Computed values

| compound | symmetry | system | functional | remark | result |
|---|---|---|---|---|---|
| (11-20) SnSi₂ surface | P3m1 | 8.3 Å film, hydrogen-capped | r2SCAN+rVV10 | - | VBM depth below vacuum 4.77 eV |
| (110) LCO surface | P4/mmm | 4.2 Å film | DFT (PBE) | - | net magnetization 0.72 μB/atom |
| (001) B1 hafnium mononitride surface | - | 6.8 Å film | DFT (LDA) | - | mean density of states in a window of roughly ±0.2 eV centred on E_F 0.337 states/eV per atom |
| W₅S₄Se₂Te₄ | Cm | antimony-on-tungsten substitution (next to 3 S, 2 Se and 1 Te), 10% Sb | rev-vdW-DF2 | doubtful: the moment doesn't fit the electron count, so bands are partly filled on this k-mesh | total magnetic moment per cell 0.831 Bohr magnetons; highest spin magnetic moment among all atomic sites 0.254 Bohr magnetons |